{"compound": "bare WC(0001), ending in W versus methylated amorphous SiO2 (a model of SiOCH), with 2.8 Si-CH3 and 1.4 OH per nm²", "system": "initial uptake of bis(ethylcyclopentadienyl)ruthenium after the inhibitor aniline (100 Pa; a layer with a one-molecule gap in each cell wherever it stays), partial pressure of the precursor: 10 Pa", "method": "transition-state theory on r²SCAN+rVV10 (no better than guessing on published processes)", "remark": "this method missed its lab check on sticking probabilities; first steps on ideal surfaces, not a film's selectivity; one patch of a glass that a learned potential made; the slab may have a lower form; this approach missed its lab check on selectivity; uptake on SiOCH is rough; uptake on WC(0001) may be too high", "decimal log of the ratio of uptake rates on WC(0001) and on SiOCH at 250 °C": 18.6, "decimal log of the ratio of uptake rates on WC(0001) and on SiOCH at 350 °C": 15.6}